Computed values

At the DFT-r2SCAN level, Ta on amorphous HfSiO4 (remark: a learned potential made the glass) shows a vacuum WF of the gate electrode with the dielectric removed of 3.67 eV and a W_sep (unrelaxed) of 2.67 J/m^2.
According to r²SCAN+rVV10 with HSE06 band edges, F4̄3m YPtSb(110) with a F4̄3m YNiSb(110) overlayer has a valence band offset of the film with respect to the substrate of -0.560 eV and a conduction band offset of the film with respect to the substrate of -0.801 eV.